Calculated properties

At the r2SCAN+U shifted to the HSE06 gap level, Na2UMoO6 (P2_1/c) shows a refractive index at long wavelengths of 2.49, an electronic permittivity of 6.18, a refractive index at 589 nm of 2.66, a birefringence at long wavelengths of 0.058, a birefringence at 589 nm of 0.792 and an onset of direct absorption at 1 per μm of 1.23 eV. At the r2SCAN+SOC level, Li5AgS3 (C2/c) shows a valence spin splitting of 0.00 meV, a valence spin splitting coefficient α of 0.00 eV Å, a conduction spin splitting of 0.00 meV and a conduction spin splitting coefficient α of 0.00 eV Å. At the r2SCAN meta-GGA level, YMgAu (P-62m) shows a width of hyperbolic range of 0.00 eV and a mean interband ε2 from 800 to 2500 nm of 36. According to HSE06 hybrid DFT, AgCuCdSiTe4 (I-4) has a calculated band gap of 1.17 eV.